First-principles data

one-shot HSE06 on r2SCAN+rVV10 orbitals and geometries run on isolated Al₂O₃(001) slab of 4 cation layers built from the θ phase (C2/m), indexed with a = 11.8 Å, b = 2.9 Å, c = 5.6 Å, no adsorbates (remark: not checked against measurements; it may have no barrier to the lower form; only metastable; the k-mesh can miss a band edge) finished: electron affinity (from the bulk band edge, face with the higher vacuum level) = 4.17 eV, electron affinity (from the bulk band edge, face with the lower vacuum level) = 1.79 eV
r2SCAN run on In-Ga-Zn oxide (amorphous, 3:2:1 metal atomic ratio), O atom (bonded to 1 In, 1 Ga and 1 Zn; 3.24 Å from the defect) at an O vacancy (charge +2; the missing O was bonded to 2 In, 1 Ga and 1 Zn; nearest metals In at 2.5 Å, Zn at 2.5 Å, In at 2.6 Å, Ga at 3.1 Å and Ga at 3.1 Å) (remark: such values missed their lab check; a learned potential made the glass) finished: quadrupole coupling C_Q of ¹⁷O = 3.02 MHz, field-gradient asymmetry η = 0.70
TASK on r2SCAN geometries run on AlAs (F-43m) with Ge on 3.12% of the Al sites (6.8×10²⁰ cm⁻³), periodic array of neutral dopants, at the undoped r2SCAN lattice, no spin-orbit coupling (remark: not checked against measurements) finished: shift of the valence band edge on doping (aligned at the host's cores) = -0.013 eV, spectral weight kept by the valence band edge = 100 %, share of the valence band edge on Ge = 0.7 %, spin splitting of the valence band edge (minority minus majority) = 0.018 eV, shift of the conduction band edge on doping (aligned at the host's cores) = -0.025 eV, spectral weight kept by the conduction band edge = 99 %
rev-vdW-DF2 run on RuCl2(CO)3 adsorbed on Ru(0001) precovered with 7.9 O per nm², 1.02 nm² cell (remark: this method missed its lab check on clean surfaces) finished: adsorption energy (negative if bound) = -2.86 eV
HSE06 run on S on Si's site with added H near the interface of pseudomorphic Si0.75Ge0.25 on Si(001), 3.4 Å into the Si from interface 1 (remark: one site in one model) finished: net spin moment (charge state +1) = 0.00 μB
r2SCAN+rVV10 run on non-crystalline Al₃O₃N, one N2 molecule, at rest in the lowest-energy site of one cell, centered 2.15 Å from the nearest atom of the pristine glass, shortest contact N–Al 2.36 Å (remark: a learned potential made the glass; for the intact gas, which may also react with the glass) finished: harmonic wavenumber of the guest with the glass held still (highest mode) = 2420 cm-1, harmonic wavenumber of the guest with the glass held still (2nd highest mode) = 370 cm-1, harmonic wavenumber of the guest with the glass held still (3rd highest mode) = 300 cm-1, harmonic wavenumber of the guest with the glass held still (4th highest mode) = 280 cm-1, harmonic wavenumber of the guest with the glass held still (5th highest mode) = 250 cm-1, harmonic wavenumber of the guest with the glass held still (6th highest mode) = 170 cm-1
ωB97M-V//r2SCAN+rVV10 run on bare monoclinic HfO2(-111), ligand transfer O* + COCl2 → O-COCl* + Cl*, which hands Cl to a top Hf atom (originally bonded to 6 O), 1.31 nm² cell (remark: not checked against measurements) finished: adsorption energy before reaction (negative if bound) = -0.95 eV, reaction energy (from the separated reactants to the product) = -3.09 eV, reaction energy (from the separated reactants to the product, at the best site found) = -3.31 eV
LDA run on Ba-doped, O-deficient tetragonal ZrO₂ (P42/nmc) with Ba on 6.25% of cation sites and compensating vacancies on 3.12% of O sites, on a (111) polar-phase template at 0% epitaxial strain, in its own energetically favored orientation, one Zr₃₀Ba₂O₆₂ quasirandom configuration (remark: the same calculation in r2SCAN+rVV10 missed its lab check; the tetragonal cell is distorted, and is tetragonal only on average) finished: energy relative to the polar Pca21 film = -28.8 meV per formula unit
HSE06 run on ordered Mg₀.₇₅Cd₀.₂₅Te (P4̄3m, #215), K-on-Cd substitution, atomically ordered alloy, each species in equilibrium with its pure elemental phase (remark: not converged with the cell's size; a lower state may be missing; not checked against measurements) finished: formation energy with Fermi level at valence band top (charge 0) = 1.26 eV
PBEsol run on a single B adatom on Hf(0001) (remark: not checked against measurements) finished: adsorption energy from the free atom (negative if bound) = -6.078 eV
PBEsol run on a single Mg adatom on Au(100) (remark: the same calculation in r2SCAN+rVV10 missed its lab check on barriers) finished: hopping diffusion barrier in the easiest direction = 0.677 eV, barrier for exchange with a surface atom = 0.367 eV
RPBE//rev-vdW-DF2 run on MoCl₅* → MoCl₄* + Cl* on Mo(321) already carrying 10.8 × 10¹⁴ H adatoms/cm², 1.11 nm² of surface per periodic cell (remark: the saddle has no imaginary mode on a rigid slab; the layer rearranges into a higher form than its reference, and a lower one may exist; any barrier to entering the layer is left out; further bonds break past the saddle) finished: energy of the transition state relative to the gas-phase reactant = -2.69 eV
harmonic transition-state theory on optB88-vdW//rev-vdW-DF2 run on reaction of adsorbed hfac with adsorbed CH₃OH to give adsorbed Hhfac and adsorbed CH₃O on Ir(211), Hhfac: hexafluoroacetylacetone (enol), hfac: hexafluoroacetylacetonate (remark: the same calculation in rev-vdW-DF2 missed its lab check on barriers) finished: log10 of the forward rate constant in s⁻¹ (200 °C, per site at unit coverages) = 11.0, log10 of the forward rate constant in s⁻¹ (300 °C, per site at unit coverages) = 11.0, log10 of the forward rate constant in s⁻¹ (400 °C, per site at unit coverages) = 11.1, log10 of the backward rate constant in s⁻¹ (300 °C, per site at unit coverages) = 9.0
PBEsol on rescaled r2SCAN geometries run on TiN (Fm-3m), cleavage through a sheet of O on N sites in the (100) plane, 2.79 O per nm² or 1 per 4 primitive cells of the plane, neutral cell, cut between atomic planes 2.12 Å apart, with Ti and N outermost on both sides (remark: not checked against measurements) finished: change in the rigid work of separation per O atom (from the pure crystal's) = -0.33 eV, peak traction (in rigid separation, estimated at r2SCAN's peak opening) = 32.3 GPa, relative change in the peak traction (from the pure crystal's, estimated at r2SCAN's peak opening) = -3.6 %
rev-vdW-DF2 run on α-cristobalite SiO2(101) with 4.9 single silanols per nm², band of the O-H stretch of weakly hydrogen-bonded OH bonded to Si (2 modes per cell) at the reacting site after the step O-HfCl3* + O → O-HfOCl2* + Cl (earlier: HfCl4 binds at O-H and loses Cl as HCl), 1.6 nm² cell (remark: not checked against measurements; the product may have lower forms) finished: infrared intensity (per cell, field normal to the surface) = 22 km/mol
TASK run on interstitial oxygen close to the interface between Al₂SiO₅ and GaN(0001), 0.0 Å into the amorphous Al2SiO5 from interface 2, the N face, (000-1), of GaN against Al2SiO5, bonded to 1 Al + 3 Ga at charge +2, bonded to 1 Ga + 2 Si at charge -2 (remark: one site in one model; a metastable level in HSE06; the same calculation in HSE06 missed its lab check) finished: transition level above valence band of GaN (0/-1) = 2.21 eV, transition level above valence band of GaN (-1/-2) = 2.01 eV